Compound  Space group  System  Theory  Volume [Å³ per atom]
tetragonal Rh2PdZn3  P4/mmm, No. 123  -  BEEF-vdW  14.3
trigonal Pb3Sn3S4Se2  P3m1, No. 156  uniaxial [0001] strain of +2%  LDA  24.8